Task: estimate the rVV10 result for Hf2TaS3Te3 (space group Cm).
Answer: cell volume per atom 26.5 Å^3/atom

Task: estimate the DFT-PBEsol result for BaPbHf2O6 (space group Imm2).
Answer: cell volume per atom 14.1 Å^3/atom

Q: What does DFT-PBEsol give for Pb3Sn3Te5Se (space group C2/m)?
A: The cell volume per atom is 31.4 Å^3/atom.

Task: estimate the HSE06+D3 result for Mo2SSe2Te (space group Cm).
Answer: cell volume per atom 21.0 Å^3/atom